Simulation summary

TiRhAs (F-43m), (110) surface, 8.2 Å film / r2SCAN meta-GGA / average distance from each atom to its closest neighbor: 2.460 Å / distance between the top and bottom atomic planes of the slab: 6.412 Å / shortest nearest-neighbor distance: 2.408 Å
Zr4Ru(110) surface (I4/m), 11.0 Å slab / r2SCAN meta-GGA / surface energy σ: 1.6 J m-2
SrZnOTe (P63mc), (11-20) surface, 8.3 Å film / N12 / calculated energy gap: 2.5 eV
YNi2Zn4 (P42/mnm) / DFT (PBEsol) / DOS within ~0.4 eV of EF: 0.430 states/eV per atom / shear modulus (VRH average): 37.72 GPa / isotropic Young's modulus in the Voigt–Reuss–Hill (VRH) scheme: 102.4 GPa / c11: 147.2 GPa / c12: 105.3 GPa / c13: 98.38 GPa
Sc3AuIn2 (P4/mmm), substitutional Ga on the In site, 1/8 substitution / DFT (PBEsol) / energy of substitution: -0.2 eV
NbPd2Al3 (P4/mmm), (101) surface, 11.3 Å film / DFT (PBEsol) (remark: doubtful) / DOS within ~0.2 eV of EF: 0.444 states/eV per atom
ZrPd5In4(101) surface (P4/mmm), 9.8 Å slab / HSE06 hybrid DFT (remark: doubtful: it includes the strain energy of another functional's geometry) / surface energy σ: 1.4 J m-2
Np2Pt2In(100) surface (P4/mbm), 7.6 Å slab / DFT (PBEsol) (remark: not the ground state) / DOS within ~0.2 eV of EF: 3.006 states/eV per atom / spin polarisation in the vicinity of the Fermi level: 82.34 % / maximum local spin moment: 3.710 μB
Au3Sn2Ge2 (C2/m), (110) surface, 11.3 Å film / AM05 / DOS within ~0.2 eV of EF: 0.360 states/eV per atom
Pb7Se2Te5 (P-1) / HSE06 hybrid DFT / calculated widest band gap in the vicinity of the Fermi level: 0.967 eV / calculated ε(lowest unoccupied) − ε(highest occupied): 0.967 eV
Nb5Se4 (I4/m), substitutional Ca on the Nb site (12-fold site), 1/15 substitution / r2SCAN meta-GGA / lattice parameter a: 10.01 Å / lattice parameter c: 3.477 Å / average distance from the impurity site to the 12 nearest atoms: 2.987 Å / relative change in volume per atom: 2.204 %
FeCo4Ni2 (R3m) / r2SCAN meta-GGA / atomic volume: 11 Å^3/atom
ordered Hf0.4Zr0.6C (C2/m) / SevenNet-0 (machine-learned potential) / min. optical phonon freq. at Γ (imag. as negative): 114.8 1/cm
Zr3Ti3Ta2N2 (Fmmm) / SevenNet-l3i5 (machine-learned potential) / heat of formation: -0.6 eV atom⁻¹
Co3Ni(111) surface (Pm-3m), 6.0 Å slab / MEAM (force field) / surface energy σ: 1.8 J m-2
As2Se5 (arsenic pentaselenide) (Fdd2), substitutional P on the As site, 1/12 substitution / DFT (PBEsol) / average distance from the impurity site to the 3 nearest atoms: 2.282 Å
TaMnPd6 (P4/mmm), substitutional Nb on the Ta site, 1/4 substitution / BEEF-vdW / DOS within ~0.4 eV of EF: 0.392 states/eV per atom / spin polarisation in the vicinity of the Fermi level: 21.40 % / net μ_spin per cell: 18.28 μB / maximum local spin moment: 4.039 μB
ordered SrAl0.5In0.5 (Cm) / r2SCAN+D4 / DOS within ~0.4 eV of EF: 0.620 states/eV per atom
V2AlC (R3m) / r2SCAN+D3(BJ)-ATM / DOS within ~0.2 eV of EF: 0.521 states/eV per atom / mean magnitude of the group velocity on the Fermi surface: 3.374 10⁵ m/s
YScAsTe (Cm) / DFT (PBEsol) / atomic volume: 24 Å^3/atom
ordered PdSi0.5Ge2.5P2 (P1) / r2SCAN meta-GGA / theoretical density: 5.458 g cm⁻³ / average distance from each atom to its closest neighbor: 2.361 Å / lattice parameter a: 4.980 Å / lattice parameter b: 5.676 Å / lattice parameter c: 8.279 Å / mean Si–neighbor distance (4 nearest neighbors): 2.429 Å
Sr2Mg3GaSn4 (P-4m2), neutral Sn vacancy (site 3 of 3), 30-atom cell, from the pure elements / PET-OMat-S (machine-learned potential) / formation energy E_f: 1.2 eV
Ca4IrO6 (R-3c), Y substituting for Ca (8-fold site), 1 in 16 / r2SCAN meta-GGA / net μ_spin per cell: 3 μB / maximum local spin moment: 0.452 μB
IrCo3Ni(11-20) surface (R3m), 5.1 Å slab / DFT-LDA / net magnetization: 1.2 μB/atom
Ti2Rh (I4/mmm), (110) surface, 4.3 Å film / OFR2 / WF: 4.1 eV
6R-tantalum diselenide, substitutional Na on the Ta site (site 1 of 2), 1/8 substitution / HSE06 hybrid DFT (remark: doubtful: the cells may differ in a second way, such as a distortion that only some of them made, so their differences needn't come from the stated change) / DOS within ~0.4 eV of EF: 0.372 states/eV per atom
TiCu5 (F-43m), substitutional vanadium on the Ti site, 1/4 substitution / PBEsol+DMFT / maximum PM-phase persistent d-shell moment: 2.771 μB / largest equal-time local magnetic moment of any d shell: 3.132 μB
ZrTi2NiSi4 (Pm), neutral Zr vacancy, 32-atom cell, from the pure elements / r2SCAN+rVV10 / formation energy E_f: 3.3 eV
MgCd2Se3 (Cm), substitutional As on the Se site (site 2 of 6), 1/12 substitution / r2SCAN+rVV10 (remark: doubtful: the moment doesn't fit the electron count, so bands are partly filled on this k-mesh) / net μ_spin per cell: 0.778 μB / maximum local spin moment: 0.279 μB
MgAg5Zn2 (I4/mcm), neutral Zn vacancy, supercell size: 32 atoms / BLYP / DOS within ~0.4 eV of EF: 0.281 states/eV per atom
Ta3Mo5 (Im-3m), neutral H interstitial, 32-atom cell / rev-vdW-DF2 / DOS within ~0.4 eV of EF: 0.563 states/eV per atom
ZrTaNb4N6 (P3m1), substitutional W on the Nb site (site 4 of 4), 1/16 substitution / DFT (PBEsol) / DOS within ~0.4 eV of EF: 0.247 states/eV per atom